rhombohedral BaTiO3 (R3m), -0.8% uniaxial strain along [0001]
functional: DFT-PBEsol
calculated energy gap: 2.22 eV
measured: unstrained BaTiO3 (perovskite, P4mm): band gap = 3.3 eV (approximate)